Simulation summary

| formula | symmetry | theory | lowest optical-branch frequency at the BZ center (negative for an imaginary mode) [cm-1] | average high-frequency dielectric constant | polarization-averaged long-wavelength refractive index |
|---|---|---|---|---|---|
| LaTiNO2 | I212121 | DFT-PBEsol | 61.11 | 8.754 | 2.959 |